Calculated properties

When the initial uptake of tricarbonyl(trimethylenemethane)ruthenium with no inhibitor on bare tetragonal W2N(001), of the β-Mo2N type versus amorphous SiO2 with 4.1 OH per nm² (under 10 Pa of precursor) is calculated with transition-state theory on rev-vdW-DF2//r²SCAN+rVV10 (no better than guessing on published processes) (remark: this method missed its lab check on sticking probabilities; first steps on ideal surfaces, not a film's selectivity; one patch of a glass that a learned potential made; the reference surface relaxed to a lower form; the slab has a lower form; this approach missed its lab check on selectivity; uptake on W2N(001) may be too high), the log₁₀ of the uptake-rate ratio of W2N(001) to SiO2 at 150 °C is 8.7.